DFT results

Calculations on RbTi5O4Te2 (P4/mmm) with PBEsol yield a D_calc of 5.20 g/cm³, a ΔE vs. competing phases of 22 meV per atom and a density of states at the Fermi level of 0.52 per eV per atom. Calculations on beryllium thorium nitride (Be4ThN4) (I422) with r2SCAN yield a D_calc of 5.36 g/cm³, a ΔE vs. competing phases of 303 meV per atom and a cohesive energy per atom of 5.54 eV atom⁻¹. With r2SCAN, we obtain for beryllium scandium aluminum oxide (Be2Sc2Al4O11) (C2/c) a D_calc of 3.69 g/cm³ and a cohesive energy per atom of 6.49 eV atom⁻¹. Calculations on K2OsF6 (P-3m1) with r2SCAN yield a D_calc of 4.79 g/cm³, a ΔE vs. competing phases of -26 meV per atom and a cohesive energy per atom of 4.20 eV atom⁻¹. With r2SCAN, we obtain for BaCuGe (P63/mmc) a D_calc of 5.83 g/cm³, a ΔE vs. competing phases of 70 meV per atom, a cohesive energy per atom of 3.68 eV atom⁻¹ and a density of states at the Fermi level of 0.69 per eV per atom. With r²SCAN+rVV10, we obtain for nickel tin antimonide (NiSn2Sb) (I-42d) a D_calc of 7.31 g/cm³, a ΔE vs. competing phases of 210 meV per atom, a cohesive energy per atom of 3.59 eV atom⁻¹ and a density of states at the Fermi level of 0.38 per eV per atom. Calculations on Cu2ZnAlSi3AsP8 (P-4) with r2SCAN yield a D_calc of 3.49 g/cm³ and a cohesive energy per atom of 3.85 eV atom⁻¹. Calculations on ZnSbO3F (Immm) with r²SCAN+rVV10 yield a D_calc of 6.26 g/cm³, a ΔE vs. competing phases of 1 meV per atom and a cohesive energy per atom of 4.23 eV atom⁻¹.